Calculated properties

Compound; System; Theory; Minimum intra-cluster Sn-Sn bond length [Å]; Shortest interatomic distance to Ni in the surface [Å]; Cluster net charge from Bader analysis [e]; Hirshfeld-partitioned net spin moment on the supported cluster [Bohr magnetons]; Binding energy of the cluster to the surface, relative to the free cluster in the same frozen geometry (positive if bound) [eV]
supported Sn_3 cluster on bare NiAl(110); minimum-energy surface-parallel geometry; r2SCAN+rVV10; 3.12; 2.56; 0.29; 0.0; 8.30